{"formula": "CdHgSeTe", "sg": "P3m1", "case": "(11-20) surface, 4.5 Å film", "xc": "r2SCAN meta-GGA", "remark": "doubtful: it includes the strain energy of another functional's geometry", "surface energy per unit area [J/m²]": 0.16}